Computed values

When an O vacancy near the interface of amorphous Al2O3 on bixbyite In2O3(001) (0.0 Å into the amorphous Al2O3 from interface 2, total charge 0, reaction: the O vacancy + H2 → 2 H on its cations) is calculated with r2SCAN + harmonic transition-state theory (remark: one path at one site in one model; only H's modes are counted; no tunnelling; not checked against measurements), the KIE (k$_H$/k$_D$) of the forward reaction at 125 °C is 4.0, the KIE (k$_H$/k$_D$) of the forward reaction at 400 °C is 2.6, the reverse H/D kinetic isotope effect at 125 °C is 2.2 and the reverse H/D kinetic isotope effect at 400 °C is 1.7. When Ni incorporated on the B sublattice (Ni$_\text{B}$) in c-BAs (defect charge -1, spin moment 2 μ$_B$, concentration 1·10²⁰ cm⁻³, neglecting scattering by free electrons and holes) is calculated with PBEsol (partly with r2SCAN force constants) + T-matrix and Boltzmann transport (remark: the same calculation in r2SCAN missed its lab check on dopants that give free carriers; leaves out scattering by the defect's spin or reorientation; from a small supercell, whose images affect the defect strongly; sensitive to a small gap between the defect's levels), the phonon thermal conductivity degradation (T = 300 K) is 93 % and the defect contribution to the thermal resistivity at room temperature is 10 m K/kW.